r2SCAN gives ZnGa2GeN4 (I-42m) a specific heat at constant volume at 298 K of 0.420 J/g·K.
r2SCAN predicts that Sr2InAlO5 (Cmc2_1, no. 36) has a specific heat at constant volume at 298 K of 0.449 J/g·K.
r2SCAN predicts that Ba3MgPtO6 (R-3c, no. 167) has a specific heat at constant volume at 298 K of 0.315 J/g·K.
r2SCAN+rVV10 predicts that BaAu2GeSe4 (I222, no. 23) has a specific heat at constant volume at 298 K of 0.208 J/g·K.
r2SCAN gives enargite-type Cu3PS4 a specific heat at constant volume at 298 K of 0.504 J/g·K.
r2SCAN predicts that Mg2CdS3 (Fdd2, no. 43) has a specific heat at constant volume at 298 K of 0.519 J/g·K.
r2SCAN+rVV10 predicts that BaGeAs2 (I-42d) has a specific heat at constant volume at 298 K of 0.265 J/g·K.
r2SCAN+U gives CoTi4(PO4)6 (R-3, no. 148) a specific heat at constant volume at 298 K of 0.683 J/g·K.